According to r2SCAN, monoclinic potassium osmium beryllium hydride (KOsBeH₇) (space group No. 4) has an energy of formation of -0.25 eV/atom.
According to r2SCAN+rVV10, triclinic barium tungsten carbide (BaWC₂) (space group No. 1) has an energy of formation of 0.03 eV/atom.
At the r2SCAN+rVV10 level, orthorhombic B1 Be2 N1 O6 (space group No. 40) shows an energy of formation of -1.97 eV/atom.
According to HSE06, LaWO3 (space group Pnma) has an energy of formation of -2.43 eV/atom.